Computed values

Compound & Case & Method & Remark & Result \\
\hline
shorted capacitor of wurtzite Al0.67Sc0.33N (0001) on Pt(111) and under Zr-ended ZrN(111) & 8 cation planes thick, ordered alloy with zigzag chains of the rarer cation, fcc Pt and rock-salt ZrN strained to fit the film, abrupt single-domain model & r2SCAN+rVV10 & not checked against measurements & difference in average electron barrier height of the two interfaces (polarization up minus down) -0.59 eV; net energy change on reversing the polarization from down to up 2.10 J m-2; top-contact voltage for zero energy difference between opposite polarizations, to linear order -1.00 V \\
shorted capacitor of wurtzite Al0.67Sc0.33N (0001) on Al(111) and under Ru(0001) & 8 cation planes thick, ordered alloy with zigzag chains of the rarer cation, fcc Al and hcp Ru strained to fit the film, abrupt single-domain model & RPBE on r2SCAN+rVV10 geometries & not checked against measurements; an electrode reconstructed & difference in average electron barrier height of the two interfaces (polarization up minus down) 0.29 eV; net energy change on reversing the polarization from down to up -1.07 J m-2 \\
shorted FeCAP made of (001)-oriented Pca21 Hf$_{0.5}$Zr$_{0.5}$O$_{2}$ and (111)-oriented, titanium-terminated TiN electrodes & 8 cation planes thick, ordered alloy, rock-salt TiN strained to fit the film, abrupt single-domain model, polarization counted from cubic fluorite, with W in place of the metal of the electrode's first plane at its top interface & PBEsol on r2SCAN+rVV10 geometries & not checked against measurements & difference in average electron barrier height of the two interfaces (polarization up minus down) 0.38 eV; net energy change on reversing the polarization from down to up -1.29 J m-2 \\
Pt(111)/w-Al$_{0.67}$Sc$_{0.33}$N(0001)/Pt(111) capacitor in short circuit & 8 cation planes thick, ordered alloy with zigzag chains of the rarer cation, fcc Pt strained to fit the film, abrupt single-domain model, with Mo in place of the metal of the electrode's first plane at its top interface & PBEsol on r2SCAN+rVV10 geometries & not checked against measurements; an electrode reconstructed & difference in average electron barrier height of the two interfaces (polarization up minus down) 0.09 eV; net energy change on reversing the polarization from down to up 2.40 J m-2 \\
shorted capacitor of wurtzite Al$_{0.67}$Sc$_{0.33}$N (0001) on Mo(110) and under W(110) & 8 cation planes thick, ordered alloy with zigzag chains of the rarer cation, bcc Mo and bcc W strained to fit the film, abrupt single-domain model & r2SCAN+rVV10 & not checked against measurements & difference in average electron barrier height of the two interfaces (polarization up minus down) 0.11 eV; net energy change on reversing the polarization from down to up -0.21 J m-2; top-contact voltage for zero energy difference between opposite polarizations, to linear order 0.10 V \\
orthorhombic (Pca2_1) Hf$_{0.5}$Zr$_{0.5}$O$_{2}$(001) ferroelectric capacitor with W(110) electrodes at zero bias & 8-cation-plane ordered-alloy film, bcc W electrodes strained to the film's in-plane lattice, abrupt monodomain model, P referenced to cubic fluorite, top electrode's interfacial plane replaced by Pt & LDA on r2SCAN+rVV10 geometries & not checked against measurements; an electrode reconstructed & difference in average electron barrier height of the two interfaces (polarization up minus down) 0.26 eV; net energy change on reversing the polarization from down to up -1.15 J m-2 \\
orthorhombic (Pca2_1) ZrO$_{2}$(001) ferroelectric capacitor with W(110) electrodes at zero bias & 8 cation planes thick, bcc W strained to fit the film, abrupt single-domain model, polarization counted from cubic fluorite, with 1/2 O removed for each outermost cation at its top interface & r2SCAN+rVV10 & not checked against measurements & difference in average electron barrier height of the two interfaces (polarization up minus down) -0.20 eV; net energy change on reversing the polarization from down to up 0.21 J m-2; top-contact voltage for zero energy difference between opposite polarizations, to linear order -0.19 V \\
a shorted capacitor of polar (Pca21) Hf0.5Zr0.5O2 (111) between Rh(111) electrodes & 6 cation planes thick, ordered alloy, fcc Rh strained to fit the film, abrupt single-domain model, polarization counted from cubic fluorite, with 1/2 F added for each outermost cation at its top interface & TASK on r2SCAN+rVV10 geometries & not checked against measurements; rough, as the potential in the film isn't linear & difference in average electron barrier height of the two interfaces (polarization up minus down) 0.27 eV \\